Calculated properties

Task: estimate the r²SCAN result for the (001) surface of CaAg10Al2 (Immm).
Answer: surface formation energy 0.98 J m⁻²

Task: estimate the r²SCAN result for the (1 0 0) face of ZrIn₂Se₃ (P2₁/m).
Answer: surface formation energy 0.10 J m⁻²

Task: estimate the r2SCAN+rVV10 result for the (0 1 0) face of Hf₇CeO₁₆ (P1).
Answer: surface formation energy 1.54 J m⁻²

Task: estimate the r²SCAN result for the (101̄1) face of CoFe₄Th (P6̄m2).
Answer: surface formation energy 2.06 J m⁻²

Q: What does r²SCAN give for the (1 0 0) face of AlInZnS₄ (I4̄)?
A: The surface formation energy is 0.59 J m⁻².

Task: estimate the r2SCAN+U result for the (101̄2) face of V₂Ni₄O₉ (P3̄c1).
Answer: surface formation energy 1.24 J m⁻²

Q: What does r2SCAN+rVV10 give for the (0 1 0) face of ThAgCsS₃ (Cmcm)?
A: The surface formation energy is 0.35 J m⁻².

Task: estimate the r2SCAN+rVV10 result for the (0001) face of SnBi₂Te₄ (R3̄m).
Answer: surface formation energy 0.15 J m⁻²

Q: What does r²SCAN give for the (3 1 1) face of TlAs (F4̄3m) (remark: perhaps lowered by a distortion)?
A: The surface formation energy is 0.48 J m⁻².

Task: estimate the r2SCAN+D4 result for the (0001) face of 2H-tungsten(IV) selenide.
Answer: surface formation energy 0.17 J m⁻²

Q: What does r²SCAN give for the (1 0 1) face of In₆Mg₆La (Immm)?
A: The surface formation energy is 0.66 J m⁻².

Task: estimate the GGA-PBEsol result for the (1 1 0) face of Rh₂NiMg₃ (Cmmm) (nonmagnetic calculation).
Answer: surface formation energy 1.78 J m⁻²

Task: estimate the r²SCAN result for the (1 0 2) face of SnSc₂Te₄ (Pnma).
Answer: surface formation energy 0.38 J m⁻²

Task: estimate the r²SCAN result for the (1 0 0) face of Ti₃ON₃ (I4̄3m).
Answer: surface formation energy 1.08 J m⁻²

Q: What does r²SCAN give for the (1 0 0) face of ordered In₀.₇₅Al₀.₂₅P (P4̄3m)?
A: The surface formation energy is 1.03 J m⁻².

Q: What does r²SCAN give for the (10-10) surface of rhombohedral BaTiO3 (R3m)?
A: The surface formation energy is 1.00 J m⁻².

Task: estimate the r2SCAN+rVV10 result for the (0 1 0) face of GaMgAgSe₃ (Cm).
Answer: surface formation energy 0.45 J m⁻²

Task: estimate the r²SCAN result for the (0 0 1) face of AgOF (P1̄).
Answer: surface formation energy 0.09 J m⁻²

Q: What does r²SCAN give for the (202̄1) face of Ir₃UB₂ (P6/mmm)?
A: The surface formation energy is 2.00 J m⁻².

Task: estimate the r²SCAN result for the (011) surface of Rb4NaNb5O15 (Pm).
Answer: surface formation energy 0.79 J m⁻²

Q: What does r²SCAN give for the (001) surface of Sr3Ga4O9 (P-1)?
A: The surface formation energy is 0.94 J m⁻².

Q: What does r2SCAN+rVV10 give for the (001) surface of Sr4BiAsO (I4mm)?
A: The surface formation energy is 0.59 J m⁻².

Q: What does GGA-PBEsol give for the (100) surface of LaAgIn5 (P4/mmm)?
A: The surface formation energy is 0.74 J m⁻².

Q: What does r²SCAN give for the (103) surface of Y5Cu2Bi (I4/mcm)?
A: The surface formation energy is 1.08 J m⁻².

Task: estimate the r²SCAN result for the (010) surface of Cu2MgGeTeSe3 (Cm).
Answer: surface formation energy 0.47 J m⁻²

Task: estimate the r²SCAN result for the (103) surface of Sr4CaSi3 (I4/mcm).
Answer: surface formation energy 0.78 J m⁻²

Q: What does r2SCAN+rVV10 give for the (1 2̄ 1) face of CaH₄P₂O₈ (monobasic calcium phosphate) (P1̄)?
A: The surface formation energy is 0.56 J m⁻².

Q: What does r2SCAN+rVV10 give for the (1 0 1̄) face of Zn₂Ba₃Sb₄ (C2/m)?
A: The surface formation energy is 0.57 J m⁻².

Q: What does r²SCAN give for the (2 0 1) face of Ta₃O₈ (Pmma)?
A: The surface formation energy is 0.65 J m⁻².

Q: What does r²SCAN give for the (0 4 1) face of Sn₃Au₂Ba₃ (Cmcm)?
A: The surface formation energy is 0.59 J m⁻².

Task: estimate the r²SCAN result for the (20-1) surface of CaSnCl4 (C2/m).
Answer: surface formation energy 0.07 J m⁻²

Q: What does r2SCAN+U give for the (011̄2) face of MoF₃ (molybdenum(III) fluoride) (R3̄c)?
A: The surface formation energy is 0.78 J m⁻².